Simulation summary

GeH2La2S2TeY2 [No. 160] was studied in optB86b-vdW, where its density equals 5.62 g/cm³ and its states at Fermi level equals 0.05 per eV per atom.
Tl2BaHgF6 [R3] was studied in PBEsol, where its density equals 6.81 g/cm³.
Zn2NiMn3O8 [C2/m] was studied in r2SCAN, where its formation energy equals -1.85 eV per atom.
Within r2SCAN, As3LuY2 [No. 164] is found to have a bulk modulus of 83 GPa.